Simulation summary

wurtzite MgTe [P63mc]
functional: r²SCAN
lattice constant a: 4.573 Å
lattice constant c: 7.451 Å
density: 3.739 g/cm³
mean distance to the nearest neighbour: 2.797 Å
shortest distance from Te to its first shell of neighbours: 2.797 Å
longest distance from Te to its first shell of neighbours: 2.803 Å
measured: a = 4.52, c = 7.33 Å (wurtzite), density 3.86 g/cm³ (wurtzite, calculated density)